[rSCAN] tetragonal RbLiWO4 (I-4) (remark: doubtful: it includes the strain energy of another functional's geometry): formation energy from the elements = -2.4 eV atom⁻¹
[DFT-r2SCAN] tetragonal BaAu2In2 (I4/mmm): formation energy from the elements = -0.6 eV atom⁻¹
[DFT-r2SCAN] orthorhombic HgZn4Se4Te (Imm2): formation energy from the elements = -0.7 eV atom⁻¹
[PET-MAD-S 1.6 (machine-learned potential)] orthorhombic RhAsTe (Pca21): formation energy from the elements = -0.6 eV atom⁻¹
[DFT (LDA)] rhombohedral Ga3Al4Sb7 (R3m) (remark: doubtful: it includes the strain energy of another functional's geometry): formation energy from the elements = -0.2 eV atom⁻¹
[DFT-r2SCAN] orthorhombic Zr2AgIn (Cmmm): formation energy from the elements = -0.2 eV atom⁻¹
[DFT (LDA)] orthorhombic Ti3Pt2PdCu2Al (Amm2) (remark: doubtful: it includes the strain energy of another functional's geometry): formation energy from the elements = -0.6 eV atom⁻¹
[DFT-HSE06] Ta3Mo (Fm-3m) (remark: doubtful: it includes the strain energy of another functional's geometry): formation energy from the elements = -0.1 eV atom⁻¹
[DFT-HSE06] cubic Pb3As4 (P-43m) (remark: doubtful: it includes the strain energy of another functional's geometry): formation energy from the elements = 0.2 eV atom⁻¹
[RPA@r²SCAN] tetragonal WCoCuAl (P4mm) (remark: doubtful: it includes the strain energy of another functional's geometry): formation energy from the elements = 0.1 eV atom⁻¹
[DFT-r2SCAN] rhombohedral BaCuAs2 (R-3m): formation energy from the elements = -0.4 eV atom⁻¹
[optB88-vdW] tetragonal TaTiSi (I4/mmm): formation energy from the elements = -0.5 eV atom⁻¹
[optPBE-vdW] rhombohedral Bi3InSe3Te3 (R3m): formation energy from the elements = -0.3 eV atom⁻¹
[RPA@r²SCAN] trigonal Ti3WAl2 (P-3m1): formation energy from the elements = -0.3 eV atom⁻¹
[DFT-HSE06] orthorhombic In2Ga3P2As3 (Imm2): formation energy from the elements = -0.4 eV atom⁻¹
[DFT-PBEsol] trigonal Pb2CdS3 (P-3m1): formation energy from the elements = -0.5 eV atom⁻¹
[DFT-r2SCAN] rhombohedral ordered In0.5Ga0.5Se (R3m): formation energy from the elements = -0.4 eV atom⁻¹
[DFT-HSE06] In5NSb4 (I-4): formation energy from the elements = -0.1 eV atom⁻¹
[DFT (LDA)] stannite Cu2ZnGeS4 (I-42m) (remark: doubtful: it includes the strain energy of another functional's geometry): formation energy from the elements = -0.6 eV atom⁻¹
[revTPSS] orthorhombic Ta3Al5 (Cmmm) (remark: doubtful: it includes the strain energy of another functional's geometry): formation energy from the elements = -0.2 eV atom⁻¹
[r²SCAN+SOC] trigonal SrLa (P-3m1): formation energy from the elements = 0.1 eV atom⁻¹
[DFT (LDA)] tetragonal SrCa2LaRh (P4/mmm): formation energy from the elements = -0.3 eV atom⁻¹
[TPSS] rhombohedral CsRbK2MgAs2 (R3m) (remark: doubtful: it includes the strain energy of another functional's geometry): formation energy from the elements = -0.4 eV atom⁻¹
[r²SCAN+D3(BJ)] orthorhombic Ca2AgAuCu2Si4 (C222): formation energy from the elements = -0.4 eV atom⁻¹